crystal	space group	functional	result
C11H14N2O2	C2/c	r2SCAN+rVV10	B/G 1.82; vl 4.42 km/s; sound velocity vT (shear mode) 2.49 km/s; vm 2.77 km/s; θD 404 K; minimum lattice thermal conductivity κ_min 1.3 W/m·K
TiV	#6	r²SCAN	magnetization M 0.00 μB per atom
Pt9Cu2Zn	#123	r²SCAN	ε″ (interband, 3 eV) 10; ε″ (interband, 5 eV) 4.5
Ba3Ge2N2	P21/m	r2SCAN+rVV10	average interband ε₂ between 800 and 2500 nm 1.2